Benchmark for skutterudite YbOs4Sb12

Band gap
- calculated, r2SCAN: 0.00 eV
- expt.: 0 eV (filled skutterudite, a metal, no gap)